DFT results

non-crystalline Al2O3 with 7.2 surface OH groups per square nanometer, tricarbonyl(cycloheptatriene)molybdenum adsorbed, in-plane cell area 1.11 nm²
functional: ωB97M-V//r²SCAN+rVV10
remark: not checked against measurements; one patch of a glass that a learned potential made; the slab has a lower form
molecular ΔE_ads (negative for binding): -1.18 eV